First-principles data

We ran RPBE ΔSCF on r²SCAN+rVV10 geometries on a surface Ru atom (bonded to 9 Ru, and to C and Ru of the adsorbate; 0.1 Å above the adsorbate-free surface's top heavy atom; one of 2 alike) beside intact adsorbed (2,4-dimethylpentadienyl)(ethylcyclopentadienyl)ruthenium on bare Ru(0001) (coverage 0.99 per nm²) (remark: its lab check passed, but had no case like this; partly dissociated, with a bond stretched by over 18%) and found that its BE(Ru 3d5/2) relative to the Fermi edge with single-line experimental calibration is 279.80 eV and its Ru 3d5/2 core-level shift with respect to the substrate line is -0.19 eV.
We ran PBEsol ΔSCF on r²SCAN+rVV10 geometries on a surface Ru atom (bonded to 6 Al and 4 Ru, and to Cl of the adsorbate; 0.2 Å above the adsorbate-free surface's top heavy atom; one of 4 alike) beside intact adsorbed TaCl5 on clean (110) surface of RuAl (areal coverage of 1.00 per square nanometer) (remark: its lab check passed, but had no case like this; its calibration, in a metal, may not carry over; at best metastable, as a reacted form is lower) and found that its BE(Ru 3d5/2) relative to the Fermi edge with single-line experimental calibration is 278.95 eV.